First-principles data

1. Sc2V2GeSi (P4mm), +2% uniaxial strain along [100]: DFT (LDA) average DOS within approximately ±0.2 eV of the Fermi level 1.085 states/eV per atom, largest atomic spin magnetic moment 0.000 μ_B
2. ordered NiGe0.25Si0.75 (Pm), biaxially strained by -1% in the (001) plane: DFT (PBEsol) average DOS within approximately ±0.2 eV of the Fermi level 0.288 states/eV per atom, strain-induced change in total energy 2.200 meV per atom, half-trace of the in-plane stress tensor (compression negative) -2.862 GPa
3. B6Ce (Pm-3m): DFT (PBEsol) (remark: doubtful) average DOS within approximately ±0.2 eV of the Fermi level 0.719 states/eV per atom, spin polarization near the Fermi level 55.93 %
4. FePt3Zr2 (R-3m), +1.8% shear deformation between [0001] and [1-100]: DFT (PBEsol) average DOS within approximately ±0.2 eV of the Fermi level 1.020 states/eV per atom, spin polarization near the Fermi level -41.17 %, largest atomic spin magnetic moment 2.318 μ_B, strain-induced change in total energy 1.128 meV per atom, shearing stress 1.311 GPa
5. δ-NNb, at 10 gigapascals: revPBE average DOS within approximately ±0.2 eV of the Fermi level 0.482 states/eV per atom, Fermi velocity averaged over the Fermi surface 8.365 10⁵ m/s
6. ordered NiGe0.5Si0.5 (Pmm2), uniaxially strained by +0.8% along [100]: DFT (PBE) average DOS within approximately ±0.2 eV of the Fermi level 0.321 states/eV per atom, Fermi velocity averaged over the Fermi surface 5.705 10⁵ m/s, strain-induced change in total energy 0.103 meV per atom, uniaxial stress (tension positive) 0.343 GPa
7. ReS3TaTe (P3m1): LDA (VWN) average DOS within approximately ±0.2 eV of the Fermi level 0.744 states/eV per atom
8. Al2Ti (Cmmm), uniaxially strained by -1.2% along [100]: PW91 average DOS within approximately ±0.2 eV of the Fermi level 0.436 states/eV per atom
9. B1 GaP: DFT (r2SCAN) average DOS within approximately ±0.2 eV of the Fermi level 0.502 states/eV per atom, Fermi velocity averaged over the Fermi surface 8.153 10⁵ m/s
10. NiRu (P4/mmm): DFT (PBEsol) average DOS within approximately ±0.2 eV of the Fermi level 1.304 states/eV per atom, Fermi velocity averaged over the Fermi surface 3.898 10⁵ m/s
11. PdPtSi4 (R-3m): RPBE average DOS within approximately ±0.2 eV of the Fermi level 0.455 states/eV per atom
12. MoN2Zr (P-6m2): DFT (PBEsol) average DOS within approximately ±0.2 eV of the Fermi level 0.515 states/eV per atom, Fermi velocity averaged over the Fermi surface 2.710 10⁵ m/s
13. Ta3W2Ru5 (P2/m), at 8 GPa: DFT (PBE) average DOS within approximately ±0.2 eV of the Fermi level 0.613 states/eV per atom
14. NTa (P63/mmc), keeping the MoN lattice: DFT (PBEsol) average DOS within approximately ±0.2 eV of the Fermi level 0.271 states/eV per atom
15. Co5Ti3 (Im-3m): DFT (r2SCAN) average DOS within approximately ±0.2 eV of the Fermi level 0.606 states/eV per atom, spin polarization near the Fermi level 62.69 %, largest atomic spin magnetic moment 1.782 μ_B
16. BaCo2LaO6 (P4/mmm), ferromagnetic order: DFT (PBE) average DOS within approximately ±0.2 eV of the Fermi level 0.804 states/eV per atom, spin polarization near the Fermi level -77.15 %
17. AgCuRu (I4mm): DFT (PBEsol) average DOS within approximately ±0.2 eV of the Fermi level 0.886 states/eV per atom, Fermi velocity averaged over the Fermi surface 3.962 10⁵ m/s
18. W2Mo (Cmme): DFT (r2SCAN) average DOS within approximately ±0.2 eV of the Fermi level 0.464 states/eV per atom
19. Hf2S6V (C2/m), biaxially strained by +3.6% in the (010) plane: PBE+D3(BJ) average DOS within approximately ±0.2 eV of the Fermi level 0.453 states/eV per atom, spin polarization near the Fermi level 95.30 %, largest atomic spin magnetic moment 1.026 μ_B, strain-induced change in total energy 14.00 meV per atom, half-trace of the in-plane stress tensor (compression negative) 3.028 GPa
20. fluorite-type CoSi2 (Fm-3m), +1.2% biaxial strain in the (001) plane: DFT (r2SCAN) average DOS within approximately ±0.2 eV of the Fermi level 0.325 states/eV per atom, Fermi velocity averaged over the Fermi surface 7.752 10⁵ m/s, strain-induced change in total energy 2.423 meV per atom, half-trace of the in-plane stress tensor (compression negative) 2.700 GPa
21. CNbSiTa (P4/mmm): DFT (PBE) average DOS within approximately ±0.2 eV of the Fermi level 0.515 states/eV per atom, Fermi velocity averaged over the Fermi surface 5.984 10⁵ m/s
22. Ti3Co3GeSi2 (P-62m), at 12 GPa: DFT (PBE) average DOS within approximately ±0.2 eV of the Fermi level 0.714 states/eV per atom
23. ordered Ta1.5Nb1.5Sn (R32): DFT (PBE) average DOS within approximately ±0.2 eV of the Fermi level 1.303 states/eV per atom
24. CaCrO6Y2 (R-3): PBEsol+U average DOS within approximately ±0.2 eV of the Fermi level 0.481 states/eV per atom, spin polarization near the Fermi level 100 %, largest atomic spin magnetic moment 2.342 μ_B